Computed values

Within r²SCAN on HSE06 geometries, a substitutional zirconium impurity at the lanthanum site paired with an oxygen vacancy in hexagonal La2O3 (space group P-3m1) (charge 0, spin 1/2, on the O site with 4 La at a mean 2.39 Å, about Cs symmetry, nucleus: La with 7 O at 2.36 to 2.69 Å, 3.99 Å from the atom with the most spin, mean of 2 alike) (remark: hardly checked against measurements for such a metal; this charge is never the stable one; the orbital term is left out, and may be large; the isotropic part lacks core polarization) is found to have an isotropic hyperfine constant a_iso of ¹³⁹La of 8.58 MHz and an anisotropic ¹³⁹La hyperfine coupling constant b (A∥ = a + 2b) of 0.47 MHz.